TiCrSi (P-62m) by DFT (r2SCAN) → inverse volume compressibility 154 GPa, Ranganathan–Ostoja-Starzewski anisotropy index 0.42
Ta2NbMoTe8 (Imm2) by r2SCAN+rVV10 → inverse volume compressibility 24.1 GPa
Au1 S2 Sb2 (P2<sub>1</sub>/m) by r2SCAN+rVV10 → inverse volume compressibility 9.8 GPa, Ranganathan–Ostoja-Starzewski anisotropy index 19
Ba2 In1 Mg4 Sn3 (P-4m2) by DFT (r2SCAN) → inverse volume compressibility 39.5 GPa, Ranganathan–Ostoja-Starzewski anisotropy index 0.09
Ir1 Mo1 Se4 (P1) by r2SCAN+rVV10 → inverse volume compressibility 35.8 GPa
HfTi3Mn4 (P4/mmm) by DFT (r2SCAN) → inverse volume compressibility 84.8 GPa